When the (100) surface of GaAl2SbAs2 [I-4m2] (4.2 Å film) is calculated with DFT-PBE, the ionisation energy is 5.09 eV.